First-principles data

Na5LiC6 [Imm2] by r²SCAN (remark: doubtful) -> hole effective mass mh* harmonically averaged over directions 2.362 m_0
Au₃Ag [No. 12] by GGA-PBEsol -> volume per atom 16.9 Å³ per atom
SrAl4 [I4/mmm] by PBE+D3 -> density of electronic states g(E) within roughly 0.2 eV on either side of the Fermi level 0.253 states/eV per atom
Ga₂SeS [No. 156], ultrathin sheet, number of layers: 1 by GLLB-SC -> calculated Eg^dir 3.666 eV